ordered Ba₂Zr₀.₅Ti₀.₅SnO₆ (space group No. 139) | LDA (remark: doubtful: it includes the strain energy of another functional's geometry) | mixing energy relative to Ba₂TiSnO₆ and Ba₂ZrSnO₆ in the P4/mmm structure: -2.634 meV/atom